Simulation summary

reaction Pt(CH3)2(Cp)* → Pt(CH3)(Cp)* + CH3* on Pt(111) by rev-vdW-DF2 -> Pt-C distance in the transition state (breaking bond) 2.15 Å, magnitude of the transition state's imaginary frequency (rigid slab) 143 cm-1, net Bader charge on the adsorbate in the transition state 0.23 e, zero-point correction to the forward barrier -0.07 eV